Q: What does r2SCAN on r2SCAN+rVV10 geometries give for an N atom (bonded to H and 2 C) of intact adsorbed imidazole on Ru(0001), with a quarter layer of O in hcp hollows (2×2) (coverage 0.99 per nm²)?
A: The Bader charge of N (ground state) is -1.33 e.

Q: What does r2SCAN meta-GGA give for a missing Si atom in β-N$_{4}$Si$_{3}$ (No. 176) (charge -2, on the N site with 3 Si at 1.73 Å, atom: N with 1 N at 1.52 Å and 2 Si at 1.72 to 1.77 Å, part of the defect)?
A: The Bader charge of N (ground state) is -1.50 e.